Calculated properties

DFT-r2SCAN gives the (110) surface of Sc2RuCo (P4/mmm) (11.1 Å film) (remark: doubtful) a DOS within ~0.2 eV of EF of 0.785 states/eV per atom. DFT-HSE06 predicts that the (11-20) CoPtNiAl surface (R3m) (d_slab = 5.4 Å) has a DOS within ~0.2 eV of EF of 0.261 states/eV per atom, a spin polarization near EF of -3.04 % and a maximum atom-resolved spin moment of 2.099 μB. OFR2 predicts that CrIr3 (Pmmn) has a DOS within ~0.2 eV of EF of 0.918 states/eV per atom. DFT-HSE06 predicts that V2Mo (I4/mmm) has a DOS within ~0.2 eV of EF of 1.004 states/eV per atom and an average Fermi velocity of 4.753 10⁵ m/s. PBEsol+D3(BJ)-ATM gives the (110) BaUTe4 surface (C2/m) (d_slab = 11.1 Å) a DOS within ~0.2 eV of EF of 1.130 states/eV per atom, a spin polarization near EF of 99.97 % and a maximum atom-resolved spin moment of 2.088 μB. DFT-PBEsol predicts that a thin film exposing the (10-10) face of Sc3Ru2Ir (roughly 8 Å in thickness, corresponding to a {211} face of the cubic parent) has a DOS within ~0.2 eV of EF of 0.709 states/eV per atom. DFT-PBEsol predicts that the (001) YPdGa surface (Pnma) (d_slab = 7.5 Å) has a DOS within ~0.2 eV of EF of 0.715 states/eV per atom. DFT-r2SCAN predicts that the (010) surface of SrAu2AgGe (Imm2) (9.0 Å film) has a DOS within ~0.2 eV of EF of 0.390 states/eV per atom. DFT-HSE06 gives the (001) BaAuGa surface (P213) (d_slab = 10.4 Å) a DOS within ~0.2 eV of EF of 0.434 states/eV per atom. DFT (LDA) predicts that TiV2Mn (Immm) has a DOS within ~0.2 eV of EF of 1.030 states/eV per atom and an average Fermi velocity of 3.090 10⁵ m/s. optPBE-vdW predicts that the (010) RuRh2Pt6 surface (C2/m) (d_slab = 3.9 Å) has a DOS within ~0.2 eV of EF of 1.728 states/eV per atom. DFT-r2SCAN predicts that a thin film exposing the (100) face of Rh4Ni5 (parent-cubic {110} orientation, thickness of about 8 Å, with replacement of the outermost nickel by cobalt) has a DOS within ~0.2 eV of EF of 1.024 states/eV per atom, a spin polarization near EF of -56.49 % and a maximum atom-resolved spin moment of 2.221 μB.